Computed values

Within SOGGA, the (101) surface of NbAu2Zn3 in P4/mmm (11.1 Å film) is found to have a near-Fermi-level density of states (DOS, window half-width ≈ 0.2 eV) of 0.551 states/eV per atom.
Within MS1, CsCl-type TmAu in Pm-3m is found to have a near-Fermi-level density of states (DOS, window half-width ≈ 0.2 eV) of 3.931 states/eV per atom, an avg. Fermi velocity vF of 1.119 10⁵ m/s, a spin polarization around the Fermi energy of -86.37 % and a largest atomic spin magnetic moment of 1.546 μ_B.